DFT results

According to r2SCAN+U+rVV10, monoclinic CrI2Br [C2/m] has an average Cr Bader charge of 1.32 e, an average I Bader charge of -0.39 e and an average Br Bader charge of -0.54 e. At the DFT (r2SCAN) level, orthorhombic Mg3Pt2Ag [Cmmm] shows an average volume per atom of 16 Å^3/atom. According to DFT (r2SCAN), tetragonal Mg4CoZn [I4/mcm] has a shortest Mg–Co bond length of 2.66 angstrom and a shortest Co–Zn bond length of 2.76 angstrom. At the DFT (r2SCAN) level, anti-CdI2-type dititanium oxide [P-3m1] shows an electric field gradient Vzz at Ti of -0.63 ×10²¹ V/m², an electric field gradient asymmetry η at the titanium nucleus of 0.00, an abs(CQ) for Ti of 3.76 MHz, a highest pure quadrupole resonance frequency of titanium of 0.805 MHz, an electric field gradient Vzz at O of -0.94 ×10²¹ V/m² and an electric field gradient asymmetry η at the oxygen nucleus of 0.00.